Computed values

## ferroelectric Pca2_1 Hf0.5Zr0.5O2(001) film sandwiched between Mo(110) electrodes under short-circuit conditions, 8 cation planes thick, ordered alloy, bcc Mo strained to fit the film, abrupt single-domain model, polarization counted from cubic fluorite, with V in place of all the outermost cations and 1/2 O added for each outermost cation at its top interface, polarized toward the top interface, at the interface that the polarization points toward
r2SCAN+rVV10 results
remark: not checked against measurements; the film reconstructed here
O(film)–Mo(electrode) contacts per unit interface area: 22.7 per nm²
shortest O(film)–Mo(electrode) distance: 2.04 Å
interatomic distance averaged over O(film)···Mo(electrode) contacts: 2.15 Å
V(film)–Mo(electrode) contacts per unit interface area: 22.7 per nm²
shortest V(film)–Mo(electrode) distance: 2.61 Å
interatomic distance averaged over V(film)···Mo(electrode) contacts: 3.01 Å